Computed values

[DFT (r2SCAN)] amorphous indium gallium zinc oxide with an atomic ratio of In:Ga:Zn = 1:3:6, 7 In atoms, non-defective cell, melt-quench realization 8 (remark: such values missed their lab check, which had only other elements; a learned potential made the glass): mean size of the quadrupole coupling C_Q of ¹¹⁵In (over all) = 219 MHz, mean size of the quadrupole coupling C_Q of ¹¹⁵In (over the 6 bonded to 5 O) = 224 MHz
[DFT (r2SCAN)] amorphous In-Ga oxide (In:Ga = 1:2), 24 In atoms, defect-free, quenched sample 8 (remark: such values missed their lab check, which had only other elements; a learned potential made the glass): mean size of the quadrupole coupling C_Q of ¹¹⁵In (over all) = 209 MHz, mean size of the quadrupole coupling C_Q of ¹¹⁵In (over the 14 bonded to 5 O) = 182 MHz, mean size of the quadrupole coupling C_Q of ¹¹⁵In (over the 9 bonded to 6 O) = 243 MHz